Calculated properties

formula; space group; case; method; result
MgZnSeS; R3m; Cr on Mg's site; r²SCAN with HSE06 band edges; "zero-phonon line for electron capture in charge state +1 2.11 eV; lattice reorganization energy λ (e⁻ capture, initial q = +1) 0.45 eV; average phonon energy ⟨ħω⟩ for electron trapping at a defect of charge +1 36 meV; lower bound on the Huang–Rhys factor S for electron capture in charge state +1 12.5; classical ΔE_b for nonradiative electron capture at charge +1 1.55 eV; emission peak energy for radiative electron capture in charge state +1 1.67 eV"
UCaBa₂O₆; P2₁/c; (101̄)-oriented surface, O-terminated, with O beneath, from the bulk band edges; HSE06; electron affinity 2.44 eV